Calculated properties

[r2SCAN] amorphous In-Ga-Zn oxide (In:Ga:Zn = 2:1:1), Ga atom (bonded to 5 O; 3.37 Å from the defect) at an O vacancy with one H 3.1 Å away (charge -1; as H on metal; the missing O was bonded to 1 Ga and 2 Zn; the metals nearest to the vacant site are Zn at 1.6 Å, Ga at 1.6 Å, Zn at 2.2 Å, Zn at 2.6 Å and In at 3.3 Å) (remark: not checked against measurements; a learned potential made the glass; the structure isn't a minimum in HSE06; it may ionize in a larger cell; metals trap two of the electrons, and in HSE06 such forms are almost never as stable as charge +1; without the cell's charged background, about 0.2 eV higher per unit of positive charge; with the core hole its sign may differ): initial-state chemical shift of the Ga 1s binding energy from its mean in the defect-free film = -0.42 eV, initial-state contribution to the Ga 1s binding energy shift, referenced to the same atom with no defect present = -0.03 eV